DFT results

## AgSn4Se5 in I4/m
r2SCAN+rVV10 results
mean energy of the filled selenium 4p states measured from the Fermi level: -3.27 eV

## Y6GaS5 in C2/m
r²SCAN results
mean energy of the filled sulfur 3p states measured from the Fermi level: -5.29 eV

## rhombohedral silver antimony telluride
r2SCAN+rVV10 results
mean energy of the filled tellurium 5s states measured from the Fermi level: -11.54 eV
occupation n_5p per Te atom: 4.4
mean energy of the filled tellurium 5p states measured from the Fermi level: -3.14 eV

## YScAsSe in R3m, rhombohedral
r²SCAN results
mean energy of the filled arsenic 4p states measured from the Fermi level: -3.19 eV
occupation n_4p per Se atom: 4.7
mean energy of the filled selenium 4p states measured from the Fermi level: -4.24 eV

## GaTi$_{5}$S$_{8}$ in C2/m, monoclinic
r²SCAN results
mean energy of the filled sulfur 3p states measured from the Fermi level: -4.10 eV

## Bi$_{2}$Nb$_{3}$S$_{6}$ in P6$_{3}$/mcm, hexagonal
r²SCAN results
mean energy of the filled sulfur 3p states measured from the Fermi level: -3.59 eV

## La$_{8}$GeAs$_{3}$Te$_{4}$ in R$\bar{3}$m, rhombohedral
r2SCAN+rVV10 results
mean energy of the filled germanium 4p states measured from the Fermi level: -1.42 eV
occupation n_4s per As atom: 1.5
mean energy of the filled arsenic 4s states measured from the Fermi level: -10.53 eV
occupation n_4p per As atom: 3.8
mean energy of the filled arsenic 4p states measured from the Fermi level: -2.54 eV
occupation n_5s per Te atom: 1.6

## Sn$_{6}$TeSe$_{2}$S$_{3}$ in C2/m, monoclinic
r2SCAN+rVV10 results
mean energy of the filled tellurium 5p states measured from the Fermi level: -3.20 eV
occupation n_4p per Se atom: 4.5
mean energy of the filled selenium 4p states measured from the Fermi level: -3.56 eV
occupation n_3p per S atom: 4.6
mean energy of the filled sulfur 3p states measured from the Fermi level: -3.86 eV

## Cs2Y2Bi2S in I4/mmm
r2SCAN+rVV10 results
mean energy of the filled bismuth 6p states measured from the Fermi level: -1.40 eV
occupation n_3p per S atom: 4.7
mean energy of the filled sulfur 3p states measured from the Fermi level: -4.42 eV

## Sn3SeS3 in P21/m
r2SCAN+rVV10 results
mean energy of the filled sulfur 3p states measured from the Fermi level: -3.45 eV

## Ac2Ni2Se in R-3m
r2SCAN+rVV10 results
mean energy of the filled selenium 4p states measured from the Fermi level: -3.79 eV

## CaInSnBi in Pmmm, orthorhombic
r2SCAN+rVV10 results
mean energy of the filled tin 5p states measured from the Fermi level: -2.70 eV
occupation n_6s per Bi atom: 1.8
mean energy of the filled bismuth 6s states measured from the Fermi level: -10.98 eV
occupation n_6p per Bi atom: 3.5
mean energy of the filled bismuth 6p states measured from the Fermi level: -2.76 eV